{"compound": "reaction Ni(acac)2* → Ni(CH3C(O)CHC(CH2)O)(acac)* + H* on Si-terminated NiSi2(111)", "system": "acac: acetylacetonate", "method": "RPBE//rev-vdW-DF2", "remark": "a lower path, on which other bonds change too, may exist; the barrier may be too low, as DFT didn't follow the whole path; the reactant is unbound in this method, so this means little", "activation barrier relative to the adsorbed reactant [eV]": 1.83}
{"compound": "elementary step SiH₂N(CH₃)₂* + * → SiHN(CH₃)₂* + H* on C54-TiSi₂(111) with Si termination", "method": "optB88-vdW//rev-vdW-DF2", "remark": "the same calculation in rev-vdW-DF2 missed its lab check", "activation barrier relative to the adsorbed reactant [eV]": 0.79}
{"compound": "SiCl₂N(C(CH₃)(NCH₃))(CH₃)(a) fragmentation to SiClN(C(CH₃)(NCH₃))(CH₃)(a) + Cl(a) on (111)-oriented CoSi₂ with a terminating layer of Si", "method": "RPBE//rev-vdW-DF2", "activation barrier relative to the adsorbed reactant [eV]": 0.56}
{"compound": "elementary step CH₃CCHC(CH₃)O* → CH₃CCHCCH₃* + O* at the Co/Si-terminated (100) surface of CoSi", "method": "RPBE//rev-vdW-DF2", "activation barrier relative to the adsorbed reactant [eV]": 0.47}
{"compound": "the reaction Ti(CH3CH(CH3)O)4* → Ti(CH3CH(CH3)O)3(CH3C(CH3)O)* + H* on N/Ti-terminated TiN(100)", "method": "optB88-vdW//rev-vdW-DF2", "remark": "the same calculation in rev-vdW-DF2 missed its lab check; the barrier may be too low, as DFT didn't follow the whole path", "activation barrier relative to the adsorbed reactant [eV]": 1.80, "transition-state energy referenced to the vapor-phase reactant [eV]": -2.57}
{"compound": "the reaction CH2CH(O)CHCH* → CH2CH(O)CHC* + H* on Ir(111)", "method": "rev-vdW-DF2", "remark": "this method missed its lab check", "activation barrier relative to the adsorbed reactant [eV]": 0.15}
{"compound": "CH₃CO* dissociation into CH₃* and CO* on Rh(211)", "method": "r2SCAN+rVV10//rev-vdW-DF2", "remark": "the same calculation in rev-vdW-DF2 missed its lab check; the slab's lower magnetic state isn't used", "activation barrier relative to the adsorbed reactant [eV]": 0.79}
{"compound": "the reaction Ni(cyclo[C(CHCH3)CHCHCHCH])(EtCp)* → Ni(EtCp)* + cyclo[C(CHCH3)CHCHCHCH]* on Ni-terminated δ-Ni2Si(100) (axes b < a < c)", "method": "r2SCAN+rVV10//rev-vdW-DF2", "remark": "the same calculation in rev-vdW-DF2 missed its lab check; the saddle has no imaginary mode on a rigid slab; the barrier may be too low, as DFT didn't follow the whole path", "activation barrier relative to the adsorbed reactant [eV]": 0.54}
{"compound": "the reaction SiH3OCH(CH2N(CH3)2)(CH3)* → SiH2OCH(CH2N(CH3)2)(CH3)* + H* on Cu(111)", "method": "optB88-vdW//rev-vdW-DF2", "remark": "the same calculation in rev-vdW-DF2 missed its lab check; it probably has a faster way to split; DFT didn't follow the whole path", "activation barrier relative to the adsorbed reactant [eV]": 0.02, "transition-state energy referenced to the vapor-phase reactant [eV]": -0.73}
{"compound": "C₂H₅(ads) → C₂H₄(ads) + H(ads) on the W(110) surface", "method": "optB88-vdW//rev-vdW-DF2", "remark": "the same calculation in rev-vdW-DF2 missed its lab check", "activation barrier relative to the adsorbed reactant [eV]": 0.31}
{"compound": "reaction Al(Me-amd)(C2H5)* → Al(Me-amd)* + C2H5* on Al-terminated θ-CuAl2(001)", "system": "Me-amd: N,N'-dimethylacetamidinate", "method": "r2SCAN+rVV10//rev-vdW-DF2", "remark": "the same calculation in rev-vdW-DF2 missed its lab check", "activation barrier relative to the adsorbed reactant [eV]": 0.57}
{"compound": "ring-opening reaction of cyclo[CCHCHCHCH]* to adsorbed CHCHCHCHC over Ru(0001)", "method": "optB88-vdW//rev-vdW-DF2", "remark": "the same calculation in rev-vdW-DF2 missed its lab check", "activation barrier relative to the adsorbed reactant [eV]": 0.62}